Compound, System, Method, Remark, E_ads of the molecule (negative = bound) [eV]
clean W(110), "HfCl4 adsorbed on a full inhibitor layer of 1,3-diisopropylimidazol-2-ylidene (bound by IiPr → C9H15N2* + ½ H2; 1.3 per nm²), less one molecule per cell,, in-plane cell area 1.48 nm²", rev-vdW-DF2//r2SCAN+rVV10, not checked against measurements, -2.89
amorphous HfO₂ film surface with an areal OH density of 6.7/nm², "tetrakis(tert-butoxo)hafnium adsorbed on a full inhibitor layer of butanethiol (bound by BuSH + OH* → C4H9S* + H2O; 3.3 per nm²), less one molecule per cell,, in-plane cell area 1.19 nm²", HSE06-D3(BJ)//r2SCAN+rVV10, not checked against measurements; crowded by its periodic images; one patch of a glass that a learned potential made, -1.08